Simulation summary

When the initial uptake of RuO4 with no inhibitor on bare Ru(0001) vs. a-SiO₂ (4.1 OH/nm²) (partial pressure of the precursor: 10 Pa) is calculated with transition-state theory on r2SCAN+rVV10 (no better than guessing on published processes) (remark: this method missed its lab check on sticking probabilities; first steps on ideal surfaces, not a film's selectivity; one patch of a glass that a learned potential made; the limits are for a further step that takes 1 s or no time; the slab has a lower form; this approach missed its lab check on selectivity; uptake on Ru(0001) may be too high), the lower bound on the orders of magnitude by which uptake is faster on Ru(0001) than on SiO₂ at 150 °C is 11.3, the lower bound on the orders of magnitude by which uptake is faster on Ru(0001) than on SiO₂ at 250 °C is 10.0, the lower bound on the orders of magnitude by which uptake is faster on Ru(0001) than on SiO₂ at 350 °C is 9.1, the upper end of the range of log10(rate on Ru(0001) / rate on SiO₂) for uptake at 150 °C is 23.4, the upper end of the range of log10(rate on Ru(0001) / rate on SiO₂) for uptake at 250 °C is 22.0 and the upper end of the range of log10(rate on Ru(0001) / rate on SiO₂) for uptake at 350 °C is 21.1.